{"compound": "Co2TaGa", "space_group": "Fm-3m, No. 225", "method": "PBE", "magnetic moment [μ_B/atom]": 0.50}
{"compound": "fluorite CdF2", "space_group": "Fm-3m, No. 225", "method": "r²SCAN+rVV10", "magnetic moment [μ_B/atom]": 0.00}
{"compound": "NaMgF3", "space_group": "Cmcm, No. 63", "method": "r²SCAN+rVV10", "magnetic moment [μ_B/atom]": 0.00}
{"compound": "FeNbI6", "space_group": "C2, No. 5", "method": "r²SCAN+U+rVV10", "magnetic moment [μ_B/atom]": 0.38}
{"compound": "Ta2Fe3Si", "space_group": "P63/mmc, No. 194", "method": "r2SCAN", "magnetic moment [μ_B/atom]": 0.00}
{"compound": "Li2CaMgF6", "space_group": "R3, No. 146", "method": "r²SCAN0", "magnetic moment [μ_B/atom]": 0.00}
{"compound": "HfNi3B4", "space_group": "P63/m, No. 176", "method": "PBE", "magnetic moment [μ_B/atom]": 0.00}
{"compound": "EuCuIn4", "space_group": "Cmcm, No. 63", "method": "r2SCAN", "magnetic moment [μ_B/atom]": 0.00}
{"compound": "Mn2O(PO4)", "space_group": "C2/c, No. 15", "method": "r²SCAN+U", "magnetic moment [μ_B/atom]": 0.00}
{"compound": "Ni2Ru", "space_group": "Immm, No. 71", "method": "PBE", "magnetic moment [μ_B/atom]": 0.31}
{"compound": "K3BeH5", "space_group": "Pnma, No. 62", "method": "r²SCAN+rVV10", "magnetic moment [μ_B/atom]": 0.00}
{"compound": "Mn(SeO3)2", "space_group": "P21/c, No. 14", "method": "r²SCAN+rVV10", "magnetic moment [μ_B/atom]": 0.00}
{"compound": "NaV2F6", "space_group": "Pmn21, No. 31", "method": "r2SCAN", "magnetic moment [μ_B/atom]": 0.56}
{"compound": "LiY2CuGe2", "space_group": "Pmmn", "method": "r2SCAN", "magnetic moment [μ_B/atom]": 0.00}
{"compound": "Cr3CP", "space_group": "Cmcm, No. 63", "method": "r2SCAN", "magnetic moment [μ_B/atom]": 0.00}
{"compound": "HfTaO3N", "space_group": "Pc, No. 7", "method": "HSE06", "magnetic moment [μ_B/atom]": 0.00}